Simulation summary

We ran DFT-HSE06 on the Hᵢ–O_N complex in cubic BN (boron nitride) (F4̄3m) (charge +1, spin 1/2, about C3v symmetry, nucleus: B with 1 H at 1.22 Å and 3 N at 1.51 Å, 1.22 Å from the atom with the most spin) (remark: this charge is never the stable one; in a test radical the isotropic part was over 25% off the all-electron value) and found that its isotropic ¹¹B hyperfine coupling a is 65.2 MHz and its axial ¹¹B hyperfine coupling b (A∥ = a + 2b) is 41.1 MHz.